Calculated properties

r2SCAN gives a (2 1 3) slab of Zn4Pt3Ni (I4/mmm, no. 139) (spin-unpolarized) a surface energy of 1.7 J/m2.